Calculations on SrCaAu2Zn2 (P-3m1) with r2SCAN meta-GGA yield a VLT (10 nm film) of 37 %, a hyperbolic bandwidth of 0.00 eV and a mean imaginary dielectric constant ε₂ due to interband transitions at wavelengths of 800 to 2500 nm of 22. Calculations on Sc2NbRu5Si2 (P4/mbm) with r2SCAN meta-GGA yield a DOS at the Fermi level of 0.39 per eV per atom. Calculations on CoIr$_{2}$Te$_{6}$ (C2/m) with r2SCAN meta-GGA yield a modulus of the Co atomic spin moment with SO coupling of 0.91 μB and a total spin magnetic moment with spin-orbit coupling of 0.58 μB per formula unit. Calculations on Ca2PdSn3 (Cm) with r2SCAN meta-GGA yield a ρλ along the worst axis of 41.2 ×10⁻¹⁶ Ω m². With HSE06 hybrid DFT, we obtain for Ba$_{4}$Sn$_{3}$O$_{10}$ (I4/mmm) a calculated direct band gap of 3.42 eV, a calculated energy gap including spin-orbit interaction of 3.13 eV and a calculated smallest same-k valence-to-conduction gap with SOC of 3.36 eV. With r2SCAN+U, we obtain for Mg$_{14}$ZnCrO$_{16}$ (Pmmm) an elastic stiffness C11 of 289 GPa, an elastic stiffness C12 of 109 GPa, an elastic stiffness C13 of 113 GPa, an elastic stiffness C22 of 311 GPa, an elastic stiffness C23 of 95.0 GPa and an elastic stiffness C33 of 278 GPa. Calculations on Y2PtGa3 (Fmmm) with r2SCAN meta-GGA yield a NN Ga–Ga separation of 2.51 Å, a closest Pt–Ga contact distance of 2.53 Å and a closest Y–Pt contact distance of 3.07 Å. With r2SCAN+rVV10, we obtain for C22H28Cl6O9 (R3m) a CBM effective mass of 33.00 m_e. With r2SCAN+rVV10, we obtain for chalcopyrite cadmium tin phosphide (I-42d) an electron density-of-states effective mass of 0.077 m_e, an electron effective density of states (Nc) at 300 K of 5.4e+17 cm^-3, an energy offset of the second conduction band from the first of 0.81 eV, a valence-band hole effective mass of 0.39 m_e, a hole density-of-states effective mass of 0.46 m_e and a N$_{V}$ (300 K) of 7.9e+18 cm^-3. With r2SCAN meta-GGA, we obtain for SmBiO3 (C2/m) an E$_{form}$ of -2.5 eV/atom. With r2SCAN meta-GGA, we obtain for Ca2Ni4Ge3As (P4mm) a ρλ along the worst axis of 15.1 ×10⁻¹⁶ Ω m². With r2SCAN meta-GGA, we obtain for ScZr7 (Fm-3m) a DOS at the Fermi level of 1.43 per eV per atom.